{"compound": "La6FeTl2 (110)", "space_group": "C2/m, #12", "system": "no spin", "method": "r2SCAN+rVV10", "surface energy per unit area [J/m2]": 0.8}
{"compound": "CdSnGeSbP (101)", "space_group": "P1, #1", "method": "DFT-r2SCAN", "surface energy per unit area [J/m2]": 0.5}
{"compound": "TaNbB (131)", "space_group": "Cmcm, #63", "method": "r2SCAN+rVV10", "surface energy per unit area [J/m2]": 3.3}
{"compound": "Sc5Te3 (10-11)", "space_group": "P63/mcm, #193", "method": "r2SCAN+rVV10", "surface energy per unit area [J/m2]": 0.9}
{"compound": "TaMo4", "space_group": "I4/mmm", "system": "(107) surface", "method": "DFT-r2SCAN", "surface energy per unit area [J/m2]": 3.3}
{"compound": "AuCu3-type YTl3 (100)", "space_group": "Pm-3m, #221", "method": "DFT-r2SCAN", "surface energy per unit area [J/m2]": 0.7}
{"compound": "chalcopyrite ZnSnP2", "space_group": "I-42d", "system": "(103) surface", "method": "DFT-r2SCAN", "surface energy per unit area [J/m2]": 0.9}
{"compound": "Mg2NF", "space_group": "I41/amd", "system": "(001) surface", "method": "DFT-r2SCAN", "surface energy per unit area [J/m2]": 1.0}
{"compound": "MgIn2GeN4 (110)", "space_group": "I-42m, #121", "method": "DFT-r2SCAN", "surface energy per unit area [J/m2]": 1.7}
{"compound": "AgInS2", "space_group": "Pna21", "system": "(110) surface", "method": "DFT-r2SCAN", "surface energy per unit area [J/m2]": 0.4}
{"compound": "L21 Ni2MnIn (111)", "method": "DFT-r2SCAN", "surface energy per unit area [J/m2]": 1.7}
{"compound": "LiPd6In8", "space_group": "R-3", "system": "(2-1-13) surface", "method": "DFT-r2SCAN", "surface energy per unit area [J/m2]": 1.0}
{"compound": "Ti2V2Ni", "space_group": "I4/mmm", "system": "(105) surface, no spin", "method": "DFT-r2SCAN", "surface energy per unit area [J/m2]": 2.3}
{"compound": "Ba2ZnO3 (10-1)", "space_group": "C2/c, #15", "method": "DFT-r2SCAN", "surface energy per unit area [J/m2]": 0.6}
{"compound": "Hf3SnO8 (11-1)", "space_group": "P1, #1", "method": "DFT-r2SCAN", "surface energy per unit area [J/m2]": 1.4}
{"compound": "Sr3Mg7Ga4 (130)", "space_group": "Immm, #71", "method": "DFT-r2SCAN", "surface energy per unit area [J/m2]": 0.8}